aluminum nitride (AlN), nearest-neighbor Sc_Al–Y_Al pair, charge -1, spin 1/2, about C1 symmetry by PBEsol on HSE06 geometries -> total net spin on aluminum atoms 0.25 electrons, total net spin on nitrogen atoms 0.28 electrons, total net spin on scandium atoms 0.29 electrons, total net spin on yttrium atoms 0.18 electrons
α-Al₂O₃, point defect Nb_Al, charge 0, spin 1, about C3 symmetry by DD-PBE0 on HSE06 geometries -> total net spin on aluminum atoms 0.05 electrons, total net spin on niobium atoms 1.52 electrons, total net spin on oxygen atoms 0.43 electrons